{"formula": "TaReSe3Te", "sg": "P3m1", "case": "at 3 GPa", "xc": "PBE+D3(BJ)", "remark": "doubtful", "maximum local spin moment [μB]": 0.347}
{"formula": "HfWO4", "sg": "Pc", "case": "applied [001]–[010] shear of +6.75%", "xc": "PET-OMAD-S (machine-learned potential)", "elastic strain energy [meV atom⁻¹]": 14.16, "tangential stress [GPa]": 7.258}